Computed values

Calculations on orthorhombic HgBa2Sb2 (space group Ibam, #72) with r2SCAN yield a calculated least direct gap of 0.32 eV.
With r²SCAN+U+rVV10, we obtain for NiZrSnO6 (space group P-1) a calculated least direct gap of 0.64 eV.
As measured, As2O3 (monoclinic, P21/c) has a band gap of 4.0 eV. As measured, As2O3 (phase not stated) has a density of 3870 kg/m³, or 3.87 g/cm³. With HSE06+D3, we obtain for orthorhombic As2O3 (space group Pnn2, #34) a calculated least direct gap of 5.12 eV and a density of 4.15 g/cm³.
Calculations on HfMo3O6 (space group C2/m) with r2SCAN yield a calculated least direct gap of 0.12 eV.
Calculations on TiRuO4 (space group I41md) with HSE06 yield a calculated least direct gap of 1.83 eV.
With HSE06, we obtain for tetragonal CdYAsO (space group P4/nmm, #129) a calculated least direct gap of 1.50 eV, a density of 6.40 g/cm³ and an energy above competing phases of 84 meV/atom.
Calculations on rhombohedral MnNiBi2O6 (space group R3, #146) with r²SCAN+U yield a calculated least direct gap of 1.42 eV.
With HSE06, we obtain for orthorhombic CoIBr (space group I2_12_12_1, #24) a calculated least direct gap of 3.41 eV.
Calculations on Zn2AuSbO6 (space group Cc) with r²SCAN+rVV10 yield a calculated least direct gap of 1.98 eV.
With HSE06, we obtain for monoclinic Zr3Fe3Mn2Y4Ca4O24 (space group Cc, #9) a calculated least direct gap of 2.40 eV.
Calculations on tetragonal Th2AlON3 (space group I4mm, #107) with HSE06 yield a calculated least direct gap of 1.44 eV.
Calculations on monoclinic As2TeSeS (space group P2_1/c, #14) with HSE06 yield a calculated least direct gap of 1.73 eV and a calculated band gap with spin-orbit coupling of 1.55 eV.